Simulation summary

N dangling bond plus added F (two Si back-bonds) near the Si3N4/Al0.25Ga0.75N polar-face interfaces, 1.8 Å into amorphous Si3N4 from interface 2 (N face, (000-1), of Al0.25Ga0.75N) | r²SCAN (remark: one site in one model; the site was built around H, so may be tight; a lower structure may be missing; the passivant doesn't stay bonded at the defect; the defect moves or rebonds away from this site; not checked against measurements) | ΔE_rxn for passivation at EF = (EC + EV)/2 of Al0.25Ga0.75N (molecular F2 reservoir, negative = exothermic): -1.87 eV | passivation reaction energy (negative if exothermic) from HF, releasing 1/2 H2, Fermi level at mid-gap of Al0.25Ga0.75N: 0.95 eV